{"compound": "Rh(SiH3)(CO)2⁻(g) → Rh(SiH3)(CO)⁻(g) + CO(g)", "method": "ωB97M-V//ωB97X-D3(BJ)", "remark": "not checked against measurements", "dissociation energy at 0 K [eV]": 1.49}
{"compound": "fragmentation of gaseous SF5Cl⁺ to SF5⁺ and a neutral Cl atom", "method": "ωB97M-V//ωB97X-D3(BJ)", "remark": "not checked against measurements", "dissociation energy at 0 K [eV]": 0.27}
{"compound": "gas-phase La⁻ loss from La(NH2)⁻ with NH2 as the neutral fragment", "method": "ωB97M-V//ωB97X-D3(BJ)", "remark": "not checked against measurements; an atom's spin-orbit lowering may be too small", "dissociation energy at 0 K [eV]": 4.21}
{"compound": "gas-phase dissociation SnCl3(acac)⁻ → SnCl3 + acac⁻", "system": "acac: acetylacetonato", "method": "ωB97M-V//ωB97X-D3(BJ)", "remark": "not checked against measurements", "dissociation energy at 0 K [eV]": 2.37}
{"compound": "the gas-phase dissociation WO2(NEtMe)2⁻ → WO2(NEtMe) + NEtMe⁻", "method": "ωB97M-V//ωB97X-D3(BJ)", "remark": "not checked against measurements", "dissociation energy at 0 K [eV]": 3.85}
{"compound": "gas-phase dissociation AsH(vinyl)⁺ → As(vinyl)⁺ + H", "method": "ωB97M-V//ωB97X-D3(BJ)", "remark": "not checked against measurements", "dissociation energy at 0 K [eV]": 3.03}
{"compound": "the gas-phase dissociation Ni(C2Me2)(CO)2⁺ → Ni(C2Me2)(CO) + CO⁺", "system": "C2Me2: 2-butyne", "method": "ωB97M-V//ωB97X-D3(BJ)", "remark": "not checked against measurements; the double hybrid and the other functionals disagree", "dissociation energy at 0 K [eV]": 8.74}
{"compound": "gas-phase dissociation GaMe2(OEt)⁺ → GaMe2⁺ + OEt", "method": "ωB97M-V//ωB97X-D3(BJ)", "remark": "not checked against measurements; a structure keeps a stray imaginary mode", "dissociation energy at 0 K [eV]": 1.23}
{"compound": "gas-phase fragmentation of the GaHBr⁻ anion to Br⁻ and neutral GaH", "method": "ωB97M-V//ωB97X-D3(BJ)", "remark": "not checked against measurements", "dissociation energy at 0 K [eV]": 1.09}
{"compound": "gas-phase fragmentation of the CHF2O⁻ anion to H⁻ and neutral COF2", "system": "parent molecule: difluoromethoxy radical", "method": "ωB97M-V//ωB97X-D3(BJ)", "remark": "not checked against measurements", "dissociation energy at 0 K [eV]": 3.12}
{"compound": "gas-phase dissociation MoOCl(NEt2)⁺ → MoCl(NEt2)⁺ (rearranged) + O", "method": "ωB97M-V//ωB97X-D3(BJ)", "remark": "not checked against measurements", "dissociation energy at 0 K [eV]": 5.70}
{"compound": "gas-phase dissociation TiCl(NMe2)⁺ → TiCl⁺ + NMe2", "method": "ωB97M-V//ωB97X-D3(BJ)", "remark": "not checked against measurements; unsure, as CCSD(T) disagrees", "dissociation energy at 0 K [eV]": 3.72}
{"compound": "breakup of free CuF(NH2)⁺ into the NH2⁺ fragment ion and its neutral partner CuF", "method": "ωB97M-V//ωB97X-D3(BJ)", "remark": "not checked against measurements; the double hybrid and the other functionals disagree; a ground state's spin is unsure", "dissociation energy at 0 K [eV]": 3.82}
{"compound": "gas-phase dissociation InMe(nPr)⁻ → InMe⁻ + nPr", "method": "ωB97M-V//ωB97X-D3(BJ)", "remark": "not checked against measurements", "dissociation energy at 0 K [eV]": 2.07}
{"compound": "gas-phase dissociation Co(allyl)(CO)⁺ → Co(allyl)⁺ + CO", "method": "ωB97M-V//ωB97X-D3(BJ)", "remark": "not checked against measurements; spin-contaminated", "dissociation energy at 0 K [eV]": 1.51}
{"compound": "dissociation of MoOFCl⁻ into MoOCl⁻ and F in the gas phase", "method": "ωB97M-V//ωB97X-D3(BJ)", "remark": "not checked against measurements; a ground state's spin is unsure", "dissociation energy at 0 K [eV]": 6.08}
{"compound": "gas-phase dissociation Ru(EtCp)Me(CO)⁺ → RuMe(CO) + EtCp⁺", "method": "ωB97M-V//ωB97X-D3(BJ)", "remark": "not checked against measurements; a ground state's spin is unsure", "dissociation energy at 0 K [eV]": 4.69}
{"compound": "GeH2(OH) + H⁺ dissociation channel of isolated GeH3(OH)⁺", "method": "ωB97M-V//ωB97X-D3(BJ)", "remark": "not checked against measurements", "dissociation energy at 0 K [eV]": 6.32}
{"compound": "gas-phase dissociation HfCp2⁺ → HfCp + Cp⁺", "method": "ωB97M-V//ωB97X-D3(BJ)", "remark": "not checked against measurements", "dissociation energy at 0 K [eV]": 7.60}
{"compound": "Sn⁻ + Br dissociation channel of gas-phase SnBr⁻", "method": "ωB97M-V//ωB97X-D3(BJ)", "remark": "not checked against measurements", "dissociation energy at 0 K [eV]": 3.54}
{"compound": "gas-phase dissociation SiHMeCl⁺ → SiHCl⁺ + CH3", "method": "ωB97M-V//ωB97X-D3(BJ)", "remark": "not checked against measurements", "dissociation energy at 0 K [eV]": 4.38}
{"compound": "the gas-phase dissociation InMe2(CH2Ph)⁻ → InMe2 + CH2Ph⁻", "method": "ωB97M-V//ωB97X-D3(BJ)", "remark": "not checked against measurements", "dissociation energy at 0 K [eV]": 1.96}
{"compound": "gas-phase dissociation Ti(MeCp)I3⁻ → Ti(MeCp)I2 + I⁻", "method": "ωB97M-V//ωB97X-D3(BJ)", "remark": "not checked against measurements; far from the other functionals", "dissociation energy at 0 K [eV]": 1.88}
{"compound": "breakup of the free B(SiH3)⁺ cation into a neutral B atom and the fragment ion SiH3⁺", "method": "ωB97M-V//ωB97X-D3(BJ)", "remark": "not checked against measurements", "dissociation energy at 0 K [eV]": 2.33}